At the LAK level, Tl₄Se₃S [Fmm2] (remark: doubtful: it includes the strain energy of another functional's geometry) shows a ΔE_mix vs. I4/mcm TlSe and I4/mcm TlS of 3.191 meV/atom. At the HSE06 level, Tl₂SeS [Ima2] (remark: doubtful: it includes the strain energy of another functional's geometry) shows a ΔE_mix vs. I4/mcm TlSe and I4/mcm TlS of 3.950 meV/atom.